According to r2SCAN0, zinc on the gallium site (ZnGa) in perovskite GaO3Y (1 in 8) has a theoretical maximum bandgap in the neighbourhood of the Fermi energy of 5.082 eV, a theoretical energy separation between the highest filled and lowest empty states of 1.647 eV, a net spin magnetisation per cell of 1 μB and a largest atomic spin magnetic moment of 0.212 μB.
According to MACE-MPA-0 (machine-learned potential), a neutral vacancy on the boron sublattice (VB) (site 2 of 3) in B4RuU [Cmmm] (24-atom cell, from the pure elements) has a formation enthalpy of 2.08 eV.